CaZn2SiGe in Cmcm, #63 was studied in optB88-vdW (remark: doubtful: it includes the strain energy of another functional's geometry), where its energy of mixing from CaZn2Si2 and CaZn2Ge2 in the I4/mmm structure equals 4.267 meV/atom.